Simulation summary

the reaction ring-C6* → chain-C6* on Al/Ni-terminated NiAl(110), chain-C6: a chain of bare carbon atoms, ring-C6: a ring of bare carbon atoms by optB88-vdW//rev-vdW-DF2 (remark: not checked against measurements) → reaction energy with each species adsorbed separately -1.19 eV